Calculated properties

Compound, System, Theory, Remark, Result
sixth transition state in the aqueous cleavage of the Si-N bond of Si(NHSiH3)(NH2)2-NHSiH3 (a cluster model of silicon nitride) by HF2⁻ with NH4⁺, "3 further explicit waters, etchant at 1 mol/L, its parts already together, associative path; at this point: Si-N breaks", B3LYP-D4/C-PCM, -, Si–N_LG distance (LG: leaving group) 2.458 angstrom; abs(ν_imag) 102 1/cm
tetragonal GeO2, "pair made of an oxygen-site vacancy and a substitutional gallium impurity at the germanium site, charge 0, spin 1/2, about Cs symmetry, nucleus: Ge with 5 O at 1.86 to 1.93 Å, with the most spin", hybrid DFT (HSE06), this charge is never the stable one; the isotropic part lacks core polarization, isotropic ⁷³Ge hyperfine constant -435 MHz; uniaxial part (A∥ − A_iso)/2 of the Ge-73 hyperfine tensor -11.9 MHz
amorphous Zr2Al2O7, "reaction Al-O + H2 → Al-H + H-O of one molecule with one Al-O bond, at one 2.08 Å bond picked as typical, with the attacked Al bonded to 5 O, and the leaving O to 2 Al and 2 Zr at angles of 91°, 94° and 109° to the bond, with the molecule beside it, before it reacts", r2SCAN+rVV10, a learned potential made the glass, leaving-group distance d(Al–O_lg) at the attacked Al 2.62 angstrom; distance between the attacked Al and the attacking H of the molecule 2.91 angstrom; distance d(H–H) between the molecule's attacking atom and the atom being transferred 0.74 angstrom; O(leaving)–H(transferred) distance 2.81 angstrom
pristine monoclinic ZrO2(-111), "C atom (bonded to 3 H and Si; one of 6 alike) of intact adsorbed SiMe3(NHSiMe3), coverage 0.75 × 10¹⁴ cm⁻²", r2SCAN ΔSCF on r2SCAN+rVV10 geometries, "not checked against measurements; at best metastable, as a reacted form is lower", core-level C 1s binding-energy shift (relative to C bonded to 3 H and Si in gaseous SiMe3(NHSiMe3)) 0.01 eV
amorphous ternary oxide containing gallium and zinc in a mole ratio of 5 to 1, "O atom (bonded to 3 Ga; 3.20 Å from the defect) at an O vacancy with one H 2.4 Å away (charge -1; as H on metal; the missing O was bonded to 2 Ga and 1 Zn; the metals nearest to the vacant site are Ga at 1.5 Å, Zn at 1.7 Å, Ga at 2.1 Å, Ga at 2.6 Å and Ga at 2.9 Å)", DFT (r2SCAN), "such values missed their lab check; a learned potential made the glass; metals trap two of the electrons; the sign means little, as η is near 1", C_Q(¹⁷O) 4.50 MHz; EFG asymmetry parameter η 0.98
bare RuAl(110), "ordered monolayer of the alkyne C20H38 (R-C≡CH → RCC* + ½ H2, R = octadecyl)", BEEF-vdW on rev-vdW-DF2 geometries, "not checked against measurements; r2SCAN+rVV10's magnetism here may be an artefact; a small difference, which magnifies errors", reaction energy per additional molecule as coverage goes from 3.19 to 3.99 nm⁻² (negative if favourable) -3.8 eV; reaction energy per additional molecule as coverage goes from 3.99 to 5.32 nm⁻² (negative if favourable) -2.1 eV
O-vacancy defect near the interface of an amorphous Al2O3 film on amorphous SiO2, "d_int = 1.7 Å (in a-SiO2, from interface #1)", TASK, one site in one model; shallow levels aren't counted, equilibrium trap charge state with EF at Ev of a-Al2O3 2 e; most stable charge state when EF lies at the CBM of a-Al2O3 0.00 e
"hydroxylated bixbyite In2O3(111), with 3.4 bridging OH per nm²", "surface In atom (bonded to 5 O; 1.5 Å below the adsorbate-free surface's top heavy atom) beside the adsorbed product of the step O-GaEt2* + H2O → O-GaEt(OH)* + C2H6 (earlier: GaEt3 binds at O-H and loses Et as C2H6), coverage 0.56 per nm²", PBEsol ΔSCF on r2SCAN+rVV10 geometries, "its lab check passed, but had no case like this; its calibration, in a metal, may not carry over; the product may have lower forms", "In 3d5/2 binding energy (referenced to the vacuum level of the adsorbate-free surface, calibrated to one measured line) 448.68 eV"
monoclinic Ga2O3, "substitutional potassium impurity at the gallium site, charge -1, spin 1/2, on the Ga site with 6 O at a mean 2.00 Å, about C1 symmetry, nucleus: Ga with 4 O at 1.81 to 1.91 Å, 1.91 Å from the atom with the most spin", hybrid DFT (HSE06), this charge is never the stable one; the isotropic part lacks core polarization, ⁶⁹Ga principal hyperfine coupling constant (smallest in magnitude) -67.1 MHz; middle principal value of A(⁶⁹Ga) by magnitude -70.4 MHz; gallium-69 hyperfine parameter along the principal axis of strongest coupling -73.2 MHz
elementary step BH3* → BH2* + H* on B-covered Ru(0001) with 23.6 preadsorbed B atoms per nm², cell cross-section 1.02 nm^2, optB88-vdW//rev-vdW-DF2, "the same calculation in rev-vdW-DF2 missed its lab check on clean surfaces' barriers; the layer has a lower arrangement that the search missed; the saddle has no imaginary mode on a rigid slab; counts from the reactant's rearranged layer; the top may be too high, as its layer is in a higher form than the reactant's; the search may have missed a lower arrangement of the layer", "transition-state energy relative to the gas-phase reactant -1.54 eV; ETS(covered) − ETS(clean), both relative to the gas phase 0.90 eV"
OH-terminated α-cristobalite SiO2(101) with 4.9 single Si-OH groups per nm², "band of the O-H stretch of OH bonded to Si (one mode per cell) at the reacting site before the step Hf-O-H* + ZrCl4 → Hf-O-ZrCl3* + HCl (earlier: HfCl4 binds at O-H and loses Cl as HCl, then H2O replaces the grafted group's Cl with OH, releasing HCl (three times)), supercell cross-section 1.6 nm²", r2SCAN+rVV10, -, average length of the bonds undergoing the stretching vibration 0.963 angstrom; bond-parallel Cartesian force constant k∥ between the two bonded atoms 49.3 eV/Å²
low-density a-InGaZnO4 (ρ = 5.24 g/cm³), O atom (of those within 4 Å) whose 1s level changes most at an O vacancy (charge +2), r2SCAN with a full core hole, such values missed their lab check; a learned potential made the glass; some sites aren't minima in HSE06; most sites include a lasting rearrangement of the glass, "shift of the O K-edge absorption centroid relative to the same atom without the defect, mean over the 3 sites bonded to 2 In, 1 Ga and 1 Zn -0.27 eV; shift in the centre of gravity of the O K-edge absorption with respect to the same atom in the absence of the defect, mean across the 4 sites with 2 In and 1 Zn bonded neighbours -0.17 eV; shift in the centre of gravity of the O K-edge absorption with respect to the same atom in the absence of the defect, mean across the 3 sites with 2 In and 2 Zn bonded neighbours -0.14 eV; shift of the O K-edge absorption centroid relative to the same atom without the defect, mean over the 5 sites bonded to 1 In, 1 Ga and 1 Zn -0.17 eV"
atomic B adsorbed on Ir(111) precovered with 21.3 B per nm², 1.03 nm² cell, rev-vdW-DF2, the search may have missed a lower arrangement of the layer, net adsorbate charge (Bader partitioning of the electron density) -0.06 e; adsorption-induced work function shift Δφ -0.09 eV; ω_max of the adsorbate (harmonic) 900 1/cm
near-interface Sn_Ga in an a-HfO2/a-InGa3Zn2O8 stack, "site in the amorphous InGa3Zn2O8 film, 0.4 Å off interface 2, CN = 4 (O)", hybrid DFT (HSE06), one site in one model; one charge is only metastable; the glass itself may hold the carrier; this method missed its lab check, "(+1/0) charge transition level above the a-InGa3Zn2O8 VBM 3.38 eV; trap depth below the conduction band of amorphous InGa3Zn2O8, +1/0 transition -0.52 eV; (+1/0) charge transition level above the a-HfO2 VBM 3.31 eV; trap depth below the conduction band of amorphous HfO2, +1/0 transition 2.25 eV"
the reactant complex of the gas-phase abstraction Ti(N(CH3)2)2Cl2 + CH3 → Ti(N(CH3)2)2Cl + CH3Cl, doublet, PBE0-D3(BJ)//ωB97X-D3(BJ), not checked against measurements, enthalpy relative to the separated reactants at 298 K -6.4 kJ mol⁻¹
elementary step Si3H8* → SiH3SiHSiH3* + H* on NbSi2(10-12) (Si termination) with CH3 pre-adsorbed at 7.8 per nm², cell cross-section 1.53 nm^2, r2SCAN+rVV10//rev-vdW-DF2, "the same calculation in rev-vdW-DF2 missed its lab check on clean surfaces' barriers; the surface itself rearranges; the layer rearranges into a higher form than its reference, and a lower one may exist; an adsorbed state may be short-lived; the barrier may be too high, as the path starts above the reactants' lowest state; may include a further rebuilding of the surface", reverse activation energy relative to the separately adsorbed products 1.08 eV